Formula & Space group & Case & Functional & Remark & Fermi surface area summed over both spins [Å⁻²] & Mean Fermi velocity [×10⁵ m/s] & Density of states at the Fermi level [states/(eV atom)] \\
\hline
hexagonal GeHfOs & P-62m, #189 & - & DFT-r2SCAN & not checked against measurements; the lattice has imaginary phonons at 295 K in one or more functionals & 19.1 & 5.65 & 0.398 \\
Nb5B6 & Cmmm & with the a axis shorter than b & RPBE & not checked against measurements & 24.1 & 6.09 & 0.292 \\